HfTiSnS6 [#146] / vdW-DF2 / calculated energy band gap: 0.3 eV
Sc2SnO [#166] / r2SCAN+D3(BJ)-ATM / N(E) within ~0.2 eV of E_F: 0.454 states/eV per atom / Fermi velocity averaged over the Fermi surface: 5.185 10⁵ m/s
Li10N3Br [#187], ε_biax = +2% in the (0001) plane / PBEsol / volume: 13 Å^3/atom
Ga4Al2BAs7 [#160] / r2SCAN0 / calculated smallest direct gap: 1.494 eV
LiAg2SO4F [P-42m] / HSE03+SOC / direction-averaged hole mass m_h (harmonic mean): 1.288 m0 / highest Gamma-point phonon wavenumber of the calculated cell: 1091 1/cm
BGaAlP3 [P3m1] / MACE-MPA-0 (machine-learned potential) (remark: without LO-TO splitting) / maximum zone-center phonon frequency (no LO-TO splitting): 548 1/cm
BaBiBO4 [#12] / SevenNet-l3i5 (machine-learned potential) (remark: without LO-TO splitting) / maximum zone-center phonon frequency (no LO-TO splitting): 1204 1/cm
Ag4LaY [#216] / HSE06 / E_form: -0.2 eV per atom
Ti2Cu [I4/mmm] / HSE06 / N(E) within ~0.2 eV of E_F: 0.319 states/eV per atom / Fermi velocity averaged over the Fermi surface: 4.971 10⁵ m/s
CsBC [#187] / PBEsol / N(E) within ~0.2 eV of E_F: 0.108 states/eV per atom / VRH-averaged elastic modulus E: 195.0 GPa / C11: 340.6 GPa / C13: -1.45 GPa / C33: 200.9 GPa / C44: 41.59 GPa
Y2MnZnC [#123] / HSE06 (remark: doubtful: it relaxed to a cell whose proportions differ from the given one's by over 8%) / N(E) within ~0.4 eV of E_F: 0.394 states/eV per atom / spin polarisation near the Fermi level: 38.40 % / largest atomic spin magnetic moment: 3.744 Bohr magnetons
VRh [#65] / r2SCAN+SOC / E_form: -0.4 eV per atom